Calculated properties

formula & symmetry & system & theory & remark & result \\
\hline
AgCsTe & P6$_{3}$/mmc, #194 & - & PBEsol & without LO-TO splitting & maximum zone-center phonon frequency (no LO-TO splitting) 143 cm⁻¹ \\
MgTe & R3m, #160 & biaxial ε$_{∥}$ = -1%, (0001) plane & PBEsol & - & total energy per atom referenced to zero strain 1.257 meV atom⁻¹; ⟨σ$_{∥}$⟩ (tension positive) -0.608 GPa \\
AsN$_{2}$SbZr$_{4}$ & P-6m2, #187 & - & HSE03 & - & electronic density of states near the Fermi level (within about 0.2 eV) 0.323 states/eV per atom \\
CuInSSe & Cc & - & PET-OMAD-S (machine-learned potential) & - & Debye temperature from elastic constants 238.3 K \\